Relaxed structures from a DFT study of these cases:
- dicarbonyl(cyclopentadienyl)(ethyl)ruthenium adsorbed on a full inhibitor layer of butanethiol (bound by BuSH → C4H9S* + ½ H2; 5.6 per nm²) on bare TiN(100)
- the reaction [C4H9S]* + RuCpEt(CO)2 → [C4H9S]Ru(C5H5)Et(CO)* + CO (RuCpEt(CO)2 = dicarbonyl(cyclopentadienyl)(ethyl)ruthenium) at a full inhibitor layer of butanethiol (bound by BuSH → C4H9S* + ½ H2; 5.6 per nm²) on bare TiN(100)
- the reaction RuCpEt(CO)2 → Ru(C5H5)Et(CO)* + CO* (RuCpEt(CO)2 = dicarbonyl(cyclopentadienyl)(ethyl)ruthenium) at a full inhibitor layer of butanethiol (bound by BuSH → C4H9S* + ½ H2; 5.6 per nm²) on bare TiN(100)
- the reaction RuCpEt(CO)2 → Ru(C5H5)(CO)2* + Et* (RuCpEt(CO)2 = dicarbonyl(cyclopentadienyl)(ethyl)ruthenium) at a full inhibitor layer of butanethiol (bound by BuSH → C4H9S* + ½ H2; 5.6 per nm²) on bare TiN(100)
- dicarbonyl(cyclopentadienyl)(ethyl)ruthenium adsorbed on a full inhibitor layer of butanethiol (bound by BuSH → C4H9S* + ½ H2; 5.6 per nm²), less one molecule per cell, on bare TiN(100)
- the reaction RuCpEt(CO)2 → Ru(C5H5)Et(CO)* + CO* (RuCpEt(CO)2 = dicarbonyl(cyclopentadienyl)(ethyl)ruthenium) at a full inhibitor layer of butanethiol (bound by BuSH → C4H9S* + ½ H2; 5.6 per nm²), less one molecule per cell, on bare TiN(100)
- the reaction [C4H9S]* + RuCpEt(CO)2 → [C4H9S]Ru(C5H5)Et(CO)* + CO (RuCpEt(CO)2 = dicarbonyl(cyclopentadienyl)(ethyl)ruthenium) at a full inhibitor layer of butanethiol (bound by BuSH → C4H9S* + ½ H2; 5.6 per nm²), less one molecule per cell, on bare TiN(100)
- the reaction RuCpEt(CO)2 → Ru(C5H5)(CO)2* + Et* (RuCpEt(CO)2 = dicarbonyl(cyclopentadienyl)(ethyl)ruthenium) at a full inhibitor layer of butanethiol (bound by BuSH → C4H9S* + ½ H2; 5.6 per nm²), less one molecule per cell, on bare TiN(100)

They can include metastable forms and reference structures, such as a clean host or a free molecule. Learned potentials proposed many of the starting structures, and made any amorphous part.

A slab (C45H91N80O2RuS9Ti80), relaxed in r2SCAN+rVV10 with the first 80 atoms held:
308
Lattice="13.3585 0 0 0 13.3585 0 0 0 32.5" pbc="T T F"
N 0 0 6
N 6.679 0 6
Ti 4.676 0.668 6
Ti 11.355 0.668 6
N 2.672 1.336 6
N 9.351 1.336 6
Ti 0.668 2.004 6
Ti 7.347 2.004 6
N 5.343 2.672 6
N 12.023 2.672 6
Ti 3.34 3.34 6
Ti 10.019 3.34 6
N 1.336 4.008 6
N 8.015 4.008 6
Ti 6.011 4.676 6
Ti 12.691 4.676 6
N 4.008 5.343 6
N 10.687 5.343 6
Ti 2.004 6.011 6
Ti 8.683 6.011 6
N 0 6.679 6
N 6.679 6.679 6
Ti 4.676 7.347 6
Ti 11.355 7.347 6
N 2.672 8.015 6
N 9.351 8.015 6
Ti 0.668 8.683 6
Ti 7.347 8.683 6
N 5.343 9.351 6
N 12.023 9.351 6
Ti 3.34 10.019 6
Ti 10.019 10.019 6
N 1.336 10.687 6
N 8.015 10.687 6
Ti 6.011 11.355 6
Ti 12.691 11.355 6
N 4.008 12.023 6
N 10.687 12.023 6
Ti 2.004 12.691 6
Ti 8.683 12.691 6
Ti 0 0 8.112
Ti 6.679 0 8.112
N 4.676 0.668 8.112
N 11.355 0.668 8.112
Ti 2.672 1.336 8.112
Ti 9.351 1.336 8.112
N 0.668 2.004 8.112
N 7.347 2.004 8.112
Ti 5.343 2.672 8.112
Ti 12.023 2.672 8.112
N 3.34 3.34 8.112
N 10.019 3.34 8.112
Ti 1.336 4.008 8.112
Ti 8.015 4.008 8.112
N 6.011 4.676 8.112
N 12.691 4.676 8.112
Ti 4.008 5.343 8.112
Ti 10.687 5.343 8.112
N 2.004 6.011 8.112
N 8.683 6.011 8.112
Ti 0 6.679 8.112
Ti 6.679 6.679 8.112
N 4.676 7.347 8.112
N 11.355 7.347 8.112
Ti 2.672 8.015 8.112
Ti 9.351 8.015 8.112
N 0.668 8.683 8.112
N 7.347 8.683 8.112
Ti 5.343 9.351 8.112
Ti 12.023 9.351 8.112
N 3.34 10.019 8.112
N 10.019 10.019 8.112
Ti 1.336 10.687 8.112
Ti 8.015 10.687 8.112
N 6.011 11.355 8.112
N 12.691 11.355 8.112
Ti 4.008 12.023 8.112
Ti 10.687 12.023 8.112
N 2.004 12.691 8.112
N 8.683 12.691 8.112
Ti 4.688 0.653 10.22
Ti 11.38 0.677 10.234
N 2.67 1.334 10.244
Ti 7.364 2.015 10.219
N 1.338 4.005 10.221
Ti 6.004 4.658 10.236
N 10.687 5.338 10.241
Ti 1.981 6.014 10.232
Ti 8.667 6.022 10.207
Ti 4.671 7.349 10.23
Ti 11.342 7.362 10.215
Ti 0.69 8.694 10.227
Ti 7.322 8.675 10.234
Ti 3.332 10.007 10.231
Ti 10.023 10.03 10.212
Ti 6.022 11.356 10.214
Ti 12.676 11.35 10.233
Ti 2.013 12.676 10.218
Ti 8.673 12.697 10.243
N 6.683 0.008 10.261
N 9.365 1.327 10.277
Ti 0.643 2.013 10.256
N 5.339 2.662 10.273
N 12.026 2.676 10.278
Ti 3.325 3.347 10.26
Ti 10.036 3.313 10.257
N 8.021 4.013 10.269
Ti 12.713 4.662 10.253
N 3.998 5.344 10.264
N 6.668 6.667 10.266
N 13.345 6.69 10.265
N 2.673 8.01 10.262
N 9.335 8.028 10.256
N 12.026 9.348 10.261
N 5.333 9.353 10.277
N 1.33 10.691 10.267
N 8.017 10.679 10.265
N 4.013 12.01 10.265
N 10.681 12.035 10.269
N 0.013 13.349 10.277
N 11.429 0.677 12.249
Ti 2.681 1.343 12.234
N 7.408 2.042 12.24
Ti 10.683 5.341 12.224
N 8.728 6.048 12.237
N 11.265 7.328 12.241
N 10.068 10.054 12.246
N 6.071 11.384 12.221
N 4.631 0.628 12.288
Ti 1.331 4.012 12.318
N 5.944 4.634 12.283
N 12.663 4.718 12.337
Ti 3.988 5.342 12.294
N 1.964 6.024 12.277
N 4.707 7.34 12.289
N 7.269 8.646 12.294
N 0.72 8.718 12.281
N 3.287 9.996 12.299
N 12.618 11.321 12.286
N 2.072 12.701 12.254
N 8.608 12.655 12.287
Ti 6.681 0.031 12.385
Ti 9.378 1.321 12.386
N 0.688 1.979 12.396
Ti 5.337 2.645 12.363
N 3.352 3.327 12.418
N 10.019 3.341 12.407
Ti 8.002 4.027 12.376
Ti 6.688 6.648 12.371
Ti 13.342 6.736 12.356
Ti 2.688 8.001 12.446
Ti 9.322 8.05 12.357
Ti 12.013 9.335 12.357
Ti 5.326 9.363 12.393
Ti 1.328 10.693 12.378
Ti 8.021 10.669 12.366
Ti 4.036 12.001 12.369
Ti 10.672 12.041 12.386
Ti 0.032 13.317 12.386
Ti 12.073 2.665 12.491
C 1.036 4.603 14.386
S 10.226 0.073 14.485
S 6.427 1.42 14.527
S 7.58 5.436 14.498
S 12.764 8.064 14.485
S 8.941 9.452 14.504
S 5.085 10.907 14.505
S 0.896 12.035 14.521
H 2.233 1.141 14.726
S 3.482 7.298 14.702
H 9.892 3 14.881
H 10.575 7.097 14.883
S 12.248 2.655 15.016
H 5.32 4.867 15.147
O 0.776 5.295 15.247
H 6.753 8.672 15.179
H 12.175 10.971 15.189
H 8.27 12.223 15.278
C 11.515 7.154 15.446
H 2.976 3.651 15.537
H 3.006 10.274 15.512
C 10.638 3.319 15.609
H 10.687 4.412 15.567
C 6.297 4.825 15.64
H 11.905 6.141 15.574
H 4.553 0.403 15.684
C 2.292 1.518 15.737
C 7.733 8.743 15.664
C 12.945 11.559 15.699
C 8.966 12.955 15.702
H 6.523 3.778 15.84
H 1.344 7.267 15.838
H 8.404 0.511 15.902
C 5.593 0.612 15.934
H 8.063 7.724 15.872
C 4.042 10.301 15.861
H 4.363 9.272 16.034
H 12.491 12.507 16
C 2.354 7.543 16.117
H 6.094 13.007 16.055
C 2.626 2.843 16.162
H 2.328 8.615 16.31
H 0.373 9.785 16.636
H 5.809 6.61 16.72
H 10.842 8.784 16.654
H 7.216 10.538 16.71
Ru 0.451 2.343 16.841
C 11.282 7.793 16.806
H 9.922 11.405 16.84
C 2.027 0.726 16.874
C 6.304 5.655 16.916
C 7.656 9.563 16.943
C 0.129 10.816 16.915
H 1.755 13.045 16.861
H 10.15 1.782 17.022
C 10.255 2.869 17.001
H 8.119 3.123 16.983
H 3.69 12.092 16.991
C 9.627 12.449 16.976
H 5.111 2.35 17.096
C 4.156 11.116 17.138
C 5.714 1.445 17.202
H 12.368 4.607 17.21
H 2.798 5.733 17.174
H 7.34 5.893 17.176
H 9.41 6.824 17.222
H 1.068 11.278 17.236
H 10.551 13.005 17.153
H 6.753 1.773 17.313
H 9.01 4.594 17.277
H 12.249 7.945 17.299
H 8.669 9.756 17.31
C 2.788 6.811 17.371
H 5.208 11.311 17.364
C 8.984 3.528 17.514
H 0.701 4.862 17.543
C 2.503 2.868 17.577
H 3.814 7.088 17.634
H 11.058 3.117 17.689
C 13.224 4.195 17.749
C 10.383 6.956 17.707
H 5.848 8.657 17.669
H 10.812 5.953 17.812
H 11.571 10.38 17.793
C 12.655 1.469 17.931
H 4.613 4.763 17.91
C 2.137 1.571 18.026
C 6.86 8.862 18.036
H 2.506 10.073 18.035
H 7.793 12.068 18.038
C 5.673 4.948 18.107
C 12.513 10.847 18.089
H 2.66 3.724 18.213
H 6.135 3.966 18.217
H 7.313 7.886 18.227
C 8.73 12.608 18.196
H 4.297 0.307 18.347
H 8.454 0.307 18.289
H 0.833 6.841 18.265
C 3.507 10.401 18.322
H 12.276 11.886 18.321
C 5.306 0.7 18.467
C 1.856 7.124 18.538
H 4.068 9.486 18.543
H 5.958 13.19 18.6
O 12.091 0.861 18.747
H 1.841 8.205 18.694
C 8.846 3.337 19.019
H 9.795 8.585 19.016
H 2.007 1.272 19.055
C 10.201 7.573 19.087
C 12.957 4.17 19.244
H 13.237 9.102 19.166
H 6.363 10.633 19.197
H 8.884 2.278 19.289
H 5.379 6.715 19.34
C 6.793 9.639 19.342
C 13.044 10.163 19.34
H 7.914 3.75 19.407
C 5.838 5.726 19.404
H 9.703 11.094 19.407
H 2.766 12.128 19.406
H 12.082 3.57 19.503
H 9.67 3.831 19.541
C 9.392 12.139 19.484
H 4.698 2.437 19.616
H 12.787 5.18 19.64
H 6.897 5.876 19.633
H 11.157 7.64 19.612
C 3.408 11.258 19.577
C 5.363 1.575 19.712
H 2.295 5.353 19.72
H 9.521 6.982 19.704
H 0.621 10.621 19.672
H 10.283 12.731 19.699
H 0.442 3.747 19.798
C 2.254 6.439 19.837
H 7.788 9.773 19.77
H 6.373 1.955 19.883
H 4.386 11.628 19.89
H 6.18 9.118 20.082
H 5.385 5.2 20.247
H 3.238 6.772 20.171
H 12.328 10.24 20.161
H 8.712 12.222 20.335
H 2.983 10.692 20.408
H 5.062 1.017 20.602
H 1.54 6.652 20.634

A slab (C36H81N80S9Ti80), relaxed in r2SCAN+rVV10 with the first 80 atoms held:
286
Lattice="13.3585 0 0 0 13.3585 0 0 0 27.5" pbc="T T F"
N 0 0 6
N 6.679 0 6
Ti 4.676 0.668 6
Ti 11.355 0.668 6
N 2.672 1.336 6
N 9.351 1.336 6
Ti 0.668 2.004 6
Ti 7.347 2.004 6
N 5.343 2.672 6
N 12.023 2.672 6
Ti 3.34 3.34 6
Ti 10.019 3.34 6
N 1.336 4.008 6
N 8.015 4.008 6
Ti 6.011 4.676 6
Ti 12.691 4.676 6
N 4.008 5.343 6
N 10.687 5.343 6
Ti 2.004 6.011 6
Ti 8.683 6.011 6
N 0 6.679 6
N 6.679 6.679 6
Ti 4.676 7.347 6
Ti 11.355 7.347 6
N 2.672 8.015 6
N 9.351 8.015 6
Ti 0.668 8.683 6
Ti 7.347 8.683 6
N 5.343 9.351 6
N 12.023 9.351 6
Ti 3.34 10.019 6
Ti 10.019 10.019 6
N 1.336 10.687 6
N 8.015 10.687 6
Ti 6.011 11.355 6
Ti 12.691 11.355 6
N 4.008 12.023 6
N 10.687 12.023 6
Ti 2.004 12.691 6
Ti 8.683 12.691 6
Ti 0 0 8.112
Ti 6.679 0 8.112
N 4.676 0.668 8.112
N 11.355 0.668 8.112
Ti 2.672 1.336 8.112
Ti 9.351 1.336 8.112
N 0.668 2.004 8.112
N 7.347 2.004 8.112
Ti 5.343 2.672 8.112
Ti 12.023 2.672 8.112
N 3.34 3.34 8.112
N 10.019 3.34 8.112
Ti 1.336 4.008 8.112
Ti 8.015 4.008 8.112
N 6.011 4.676 8.112
N 12.691 4.676 8.112
Ti 4.008 5.343 8.112
Ti 10.687 5.343 8.112
N 2.004 6.011 8.112
N 8.683 6.011 8.112
Ti 0 6.679 8.112
Ti 6.679 6.679 8.112
N 4.676 7.347 8.112
N 11.355 7.347 8.112
Ti 2.672 8.015 8.112
Ti 9.351 8.015 8.112
N 0.668 8.683 8.112
N 7.347 8.683 8.112
Ti 5.343 9.351 8.112
Ti 12.023 9.351 8.112
N 3.34 10.019 8.112
N 10.019 10.019 8.112
Ti 1.336 10.687 8.112
Ti 8.015 10.687 8.112
N 6.011 11.355 8.112
N 12.691 11.355 8.112
Ti 4.008 12.023 8.112
Ti 10.687 12.023 8.112
N 2.004 12.691 8.112
N 8.683 12.691 8.112
Ti 4.687 0.651 10.22
Ti 11.374 0.678 10.227
N 2.669 1.338 10.241
Ti 0.631 1.995 10.222
Ti 7.358 2.021 10.234
Ti 10.036 3.313 10.246
Ti 3.352 3.352 10.246
N 1.335 4.003 10.246
Ti 5.997 4.661 10.239
Ti 12.69 4.676 10.22
N 10.682 5.343 10.239
Ti 1.991 6.022 10.22
Ti 8.671 6.02 10.211
Ti 4.686 7.337 10.237
Ti 11.343 7.367 10.217
Ti 0.679 8.694 10.225
Ti 7.33 8.676 10.23
Ti 3.33 10.001 10.234
Ti 10.024 10.03 10.216
Ti 6.024 11.355 10.221
Ti 12.677 11.357 10.239
Ti 2.012 12.674 10.211
Ti 8.674 12.697 10.244
N 6.682 0.009 10.264
N 9.359 1.329 10.274
N 5.343 2.663 10.274
N 12.023 2.679 10.255
N 8.02 4.013 10.274
N 3.998 5.345 10.273
N 6.675 6.666 10.271
N 13.347 6.69 10.259
N 2.677 8.005 10.269
N 9.34 8.028 10.258
N 5.336 9.351 10.266
N 12.027 9.353 10.266
N 1.329 10.69 10.268
N 8.018 10.681 10.268
N 4.014 12.005 10.263
N 10.682 12.036 10.274
N 0.009 13.347 10.274
N 11.428 0.683 12.246
Ti 2.677 1.337 12.223
Ti 1.315 4.012 12.246
Ti 10.688 5.346 12.223
N 8.731 6.052 12.24
N 10.073 10.056 12.249
N 2.071 12.7 12.238
N 4.612 0.618 12.262
N 0.692 1.992 12.347
N 7.417 2.04 12.274
N 5.942 4.636 12.304
N 12.685 4.721 12.315
N 1.921 5.989 12.265
N 11.28 7.333 12.26
N 4.73 7.366 12.287
N 7.283 8.65 12.294
N 0.721 8.719 12.264
N 3.275 9.981 12.292
N 12.629 11.329 12.31
N 6.065 11.384 12.258
N 8.608 12.656 12.288
Ti 6.668 0.03 12.371
Ti 9.38 1.327 12.387
Ti 5.335 2.658 12.379
N 3.329 3.331 12.431
N 10.027 3.344 12.405
Ti 8.023 4.021 12.389
Ti 3.986 5.339 12.385
Ti 6.695 6.641 12.37
Ti 13.344 6.72 12.362
Ti 2.692 7.979 12.374
Ti 9.33 8.054 12.366
Ti 12.026 9.329 12.361
Ti 5.341 9.357 12.379
Ti 1.323 10.713 12.374
Ti 8.025 10.67 12.368
Ti 4.03 11.976 12.357
Ti 10.675 12.047 12.383
Ti 0.028 13.33 12.399
Ti 12.064 2.675 12.485
S 10.175 0.141 14.502
S 6.193 1.433 14.491
S 7.69 5.369 14.53
S 3.504 6.654 14.543
S 12.894 8.025 14.508
S 8.976 9.438 14.52
S 4.977 10.684 14.523
S 0.932 12.206 14.537
S 12.493 2.743 14.826
H 1.356 5.597 14.826
H 10.803 6.875 14.881
H 10.114 2.773 15.128
H 4.019 0.608 15.222
H 6.826 8.56 15.181
H 12.212 11.15 15.181
H 5.588 4.455 15.293
H 2.836 9.837 15.286
H 8.221 12.258 15.256
H 10.794 4.364 15.449
C 2.086 6.056 15.507
C 11.714 7.037 15.475
C 10.94 3.293 15.62
H 12.191 6.064 15.638
C 5.014 0.703 15.674
C 7.788 8.706 15.686
C 3.837 9.919 15.725
C 12.957 11.766 15.698
C 8.851 13.053 15.67
H 8.229 0.586 15.774
C 6.564 4.628 15.756
H 1.602 6.948 15.913
H 8.171 7.716 15.94
H 4.199 8.903 15.899
H 5.369 13.047 15.87
H 6.983 3.652 16.009
H 12.473 12.709 15.961
H 2.858 4.172 16.216
C 2.427 5.095 16.628
H 10.828 8.616 16.614
H 0.48 10.061 16.655
H 7.151 10.508 16.655
H 4.521 2.488 16.774
H 0.417 4.366 16.773
H 5.835 6.385 16.752
C 11.359 7.677 16.806
C 7.623 9.559 16.932
C 0.119 11.056 16.937
H 3.254 11.646 16.858
C 4.979 1.512 16.961
C 6.438 5.502 16.993
C 3.807 10.716 17.02
H 9.833 11.639 16.954
C 9.443 12.659 17.014
C 10.918 2.986 17.107
H 9.595 6.496 17.114
H 8.833 2.496 17.221
H 10.303 13.302 17.23
H 6.01 1.714 17.276
H 11.232 1.948 17.264
H 3.191 5.544 17.272
H 7.43 5.869 17.279
H 12.281 7.935 17.34
H 8.611 9.805 17.339
H 4.831 11.007 17.283
H 0.977 11.607 17.338
H 9.17 4.2 17.432
C 1.181 4.769 17.446
H 11.652 3.609 17.632
H 5.805 8.627 17.589
H 11.538 10.414 17.604
C 9.527 3.199 17.698
C 10.503 6.76 17.669
H 3.198 0.66 17.832
H 11.039 5.818 17.834
H 4.868 4.337 17.895
H 0.777 5.702 17.862
H 2.209 9.58 17.919
C 6.797 8.849 17.997
C 12.405 10.938 18.017
H 7.554 12.192 17.951
C 4.254 0.797 18.095
H 8.118 0.465 18.24
H 1.792 2.82 18.161
C 5.836 4.757 18.179
H 7.256 7.88 18.211
C 3.206 9.941 18.189
C 8.451 12.782 18.165
H 4.672 13.15 18.202
H 12.055 11.941 18.28
H 6.475 3.901 18.422
H 3.812 9.047 18.378
C 1.447 3.775 18.565
H 9.627 8.339 18.872
C 10.139 7.383 19.009
H 13.256 9.221 19.042
H 6.254 10.629 19.119
C 9.497 3.021 19.209
H 0.546 3.579 19.151
H 2.215 4.148 19.249
H 5.016 6.493 19.19
C 6.667 9.633 19.293
C 12.884 10.223 19.272
H 2.507 11.672 19.295
C 4.378 1.533 19.422
H 3.97 2.542 19.358
C 5.666 5.64 19.407
H 9.413 11.306 19.426
H 9.845 2.025 19.494
C 3.127 10.785 19.454
C 9.065 12.34 19.486
H 8.49 3.15 19.613
H 9.481 6.733 19.59
H 11.034 7.574 19.607
H 5.428 1.619 19.717
H 10.148 3.75 19.7
H 6.627 6.039 19.743
H 9.932 12.958 19.737
H 7.641 9.764 19.77
H 0.338 10.772 19.751
H 4.118 11.132 19.757
H 6.015 9.121 20.004
H 12.077 10.118 20
H 3.848 1.008 20.22
H 5.226 5.086 20.239
H 2.702 10.224 20.288
H 8.353 12.408 20.31

A slab (C45H91N80O2RuS9Ti80), relaxed in r2SCAN+rVV10 with the first 80 atoms held:
308
Lattice="13.3585 0 0 0 13.3585 0 0 0 32.5" pbc="T T F"
N 0 0 6
N 6.679 0 6
Ti 4.676 0.668 6
Ti 11.355 0.668 6
N 2.672 1.336 6
N 9.351 1.336 6
Ti 0.668 2.004 6
Ti 7.347 2.004 6
N 5.343 2.672 6
N 12.023 2.672 6
Ti 3.34 3.34 6
Ti 10.019 3.34 6
N 1.336 4.008 6
N 8.015 4.008 6
Ti 6.011 4.676 6
Ti 12.691 4.676 6
N 4.008 5.343 6
N 10.687 5.343 6
Ti 2.004 6.011 6
Ti 8.683 6.011 6
N 0 6.679 6
N 6.679 6.679 6
Ti 4.676 7.347 6
Ti 11.355 7.347 6
N 2.672 8.015 6
N 9.351 8.015 6
Ti 0.668 8.683 6
Ti 7.347 8.683 6
N 5.343 9.351 6
N 12.023 9.351 6
Ti 3.34 10.019 6
Ti 10.019 10.019 6
N 1.336 10.687 6
N 8.015 10.687 6
Ti 6.011 11.355 6
Ti 12.691 11.355 6
N 4.008 12.023 6
N 10.687 12.023 6
Ti 2.004 12.691 6
Ti 8.683 12.691 6
Ti 0 0 8.112
Ti 6.679 0 8.112
N 4.676 0.668 8.112
N 11.355 0.668 8.112
Ti 2.672 1.336 8.112
Ti 9.351 1.336 8.112
N 0.668 2.004 8.112
N 7.347 2.004 8.112
Ti 5.343 2.672 8.112
Ti 12.023 2.672 8.112
N 3.34 3.34 8.112
N 10.019 3.34 8.112
Ti 1.336 4.008 8.112
Ti 8.015 4.008 8.112
N 6.011 4.676 8.112
N 12.691 4.676 8.112
Ti 4.008 5.343 8.112
Ti 10.687 5.343 8.112
N 2.004 6.011 8.112
N 8.683 6.011 8.112
Ti 0 6.679 8.112
Ti 6.679 6.679 8.112
N 4.676 7.347 8.112
N 11.355 7.347 8.112
Ti 2.672 8.015 8.112
Ti 9.351 8.015 8.112
N 0.668 8.683 8.112
N 7.347 8.683 8.112
Ti 5.343 9.351 8.112
Ti 12.023 9.351 8.112
N 3.34 10.019 8.112
N 10.019 10.019 8.112
Ti 1.336 10.687 8.112
Ti 8.015 10.687 8.112
N 6.011 11.355 8.112
N 12.691 11.355 8.112
Ti 4.008 12.023 8.112
Ti 10.687 12.023 8.112
N 2.004 12.691 8.112
N 8.683 12.691 8.112
Ti 4.696 0.661 10.206
Ti 11.369 0.675 10.231
N 2.679 1.339 10.225
Ti 0.654 2.006 10.196
Ti 3.348 3.363 10.246
Ti 6.011 4.655 10.246
Ti 12.681 4.688 10.234
Ti 1.982 6.001 10.238
Ti 8.691 6.003 10.242
Ti 4.667 7.345 10.22
Ti 11.332 7.353 10.229
Ti 0.673 8.69 10.218
Ti 7.337 8.686 10.221
Ti 3.324 10.005 10.222
Ti 10.031 10.028 10.228
Ti 12.676 11.349 10.227
Ti 6.028 11.357 10.216
N 4.017 12.007 10.248
Ti 2.011 12.672 10.192
Ti 8.675 12.693 10.241
N 6.686 0.012 10.267
N 9.363 1.333 10.289
Ti 7.373 2.021 10.253
N 5.35 2.667 10.275
N 12.023 2.681 10.274
Ti 10.018 3.339 10.269
N 1.331 4.006 10.271
N 8.019 4.011 10.285
N 4.001 5.348 10.277
N 10.682 5.343 10.258
N 6.676 6.672 10.253
N 13.345 6.69 10.27
N 2.667 8.001 10.264
N 9.339 8.022 10.267
N 12.023 9.347 10.268
N 5.334 9.357 10.257
N 1.327 10.689 10.261
N 8.023 10.682 10.265
N 10.683 12.034 10.27
N 0.006 13.346 10.259
N 4.61 0.617 12.223
Ti 2.692 1.337 12.209
N 0.704 1.947 12.196
N 4.721 7.385 12.242
N 0.718 8.711 12.239
N 2.076 12.704 12.198
N 11.443 0.694 12.277
N 7.415 2.019 12.312
N 12.678 4.729 12.285
Ti 10.68 5.346 12.347
N 1.918 5.981 12.298
N 8.683 6.037 12.35
Ti 6.677 6.672 12.264
N 11.291 7.351 12.28
N 7.268 8.663 12.257
N 3.268 9.983 12.281
N 10.077 10.053 12.28
N 12.638 11.332 12.305
N 6.069 11.382 12.252
Ti 4.021 11.983 12.339
N 8.613 12.654 12.282
Ti 6.657 0.025 12.366
Ti 9.392 1.32 12.401
Ti 5.358 2.663 12.377
Ti 12.072 2.683 12.372
N 3.337 3.334 12.424
N 10.041 3.327 12.42
Ti 1.308 4.001 12.379
Ti 8.002 4.018 12.428
N 5.979 4.671 12.361
Ti 3.982 5.344 12.383
Ti 13.332 6.718 12.36
Ti 2.687 7.988 12.364
Ti 9.332 8.036 12.374
Ti 12.032 9.343 12.389
Ti 5.325 9.384 12.359
Ti 1.328 10.715 12.367
Ti 8.03 10.661 12.361
Ti 10.691 12.048 12.379
Ti 0.03 13.331 12.369
S 10.204 0.02 14.524
S 5.936 1.399 14.508
S 0.304 2.85 14.509
O 10.941 5.377 14.464
S 3.613 6.758 14.489
S 8.837 9.322 14.516
S 4.885 10.795 14.499
S 1.052 12.275 14.469
S 13.026 8.292 14.555
H 3.528 1.484 14.721
H 6.522 8.769 14.898
S 7.571 4.811 15
H 4.168 13.213 15.03
H 5.208 4.434 15.107
H 1.393 6.082 15.117
H 2.655 10.083 15.114
H 8.462 11.802 15.084
C 4.319 0.917 15.229
C 10.328 5.005 15.419
H 12.306 11.577 15.424
C 7.446 8.628 15.467
C 2.36 6.1 15.63
H 7.615 7.557 15.561
H 10.91 7.885 15.646
C 3.623 10.12 15.624
C 8.889 12.674 15.582
H 8.092 0.049 15.674
C 6.013 4.353 15.846
H 3.914 9.091 15.837
C 13.316 11.743 15.81
H 2.637 5.069 15.861
C 11.951 7.851 15.97
H 6.093 3.305 16.133
H 0.019 4.658 16.131
H 0.346 10.778 16.139
H 8.075 1.808 16.155
C 13.343 3.568 16.156
H 12.183 6.819 16.246
H 10.746 1.897 16.353
H 12.329 3.285 16.435
H 1.911 7.946 16.603
H 7.116 10.383 16.623
H 12.722 0.264 16.678
C 4.219 1.182 16.726
Ru 9.244 4.386 16.678
H 5.454 6.234 16.713
H 3.111 11.924 16.672
C 7.339 9.329 16.815
H 1.17 1.93 16.858
H 4.142 2.257 16.911
C 8.641 2.265 16.948
C 2.298 6.962 16.884
H 11.845 9.788 16.883
C 3.544 10.945 16.901
H 9.843 11.262 16.888
C 9.456 12.287 16.948
H 1.973 3.468 16.973
H 7.99 6.68 17.046
C 13.308 12.741 16.964
H 3.27 0.75 17.067
C 10.05 2.337 17.051
C 1.007 2.978 17.125
C 5.758 5.239 17.051
H 9.692 7.005 17.096
H 0.972 13.094 17.145
H 5.309 8.746 17.239
C 12.189 8.787 17.152
H 5.524 12.914 17.214
H 10.309 12.93 17.18
H 6.293 1.111 17.253
H 3.318 7.122 17.253
H 13.267 8.866 17.334
H 8.314 9.297 17.317
H 4.559 11.126 17.267
C 5.371 0.593 17.525
C 8.923 6.345 17.483
H 3.743 4.659 17.587
H 6.696 5.358 17.595
H 1.732 10.054 17.642
H 0.42 6.247 17.658
C 6.278 8.751 17.747
H 7.517 11.911 17.824
C 4.738 4.687 18.038
C 1.454 6.365 18.001
H 6.514 7.708 17.963
C 2.743 10.269 18.005
H 11.786 11.674 18.036
C 8.079 2.961 18.073
C 8.453 12.407 18.091
H 8.209 0.105 18.231
C 10.365 3.12 18.212
H 1.818 5.359 18.222
H 3.194 9.299 18.233
C 12.763 12.113 18.24
H 7.031 3.065 18.302
H 4.983 3.647 18.278
H 10.411 8.362 18.255
C 11.487 8.328 18.426
H 0.051 11.278 18.524
C 0.613 3.043 18.596
H 11.347 3.374 18.574
H 11.727 7.273 18.606
H 13.13 2.366 18.76
C 9.145 3.463 18.842
H 0.263 4.046 18.86
H 5.941 10.567 18.905
C 5.165 0.666 19.029
C 8.824 6.507 18.993
H 4.556 6.563 19.112
H 1.129 8.209 19.089
C 6.175 9.511 19.063
H 2.247 12.091 19.076
H 11.92 0.516 19.18
H 2.132 1.639 19.242
H 4.273 0.116 19.333
C 4.715 5.503 19.324
C 1.473 7.193 19.278
H 8.653 7.559 19.259
H 9.216 10.764 19.282
C 2.668 11.102 19.276
H 5.038 1.698 19.366
H 2.609 3.323 19.4
H 7.988 5.943 19.415
C 8.987 11.827 19.392
C 12.643 13.084 19.403
C 1.766 2.636 19.504
H 9.733 6.195 19.514
H 0.243 0.2 19.626
H 6.019 0.245 19.567
H 7.117 9.465 19.614
H 11.426 10.168 19.581
H 9.053 4.05 19.739
H 2.481 7.261 19.691
H 5.396 9.091 19.705
C 11.795 9.147 19.673
H 3.662 11.245 19.706
H 9.905 12.335 19.699
H 5.67 5.419 19.848
H 12.866 9.202 19.879
H 3.928 5.175 20.006
H 0.825 6.759 20.043
H 2.043 10.623 20.034
H 8.263 11.927 20.204
H 12.308 12.575 20.309
H 11.313 8.702 20.547
H 1.471 2.619 20.555
O 11.877 10.364 24.723
C 12.321 10.877 25.621
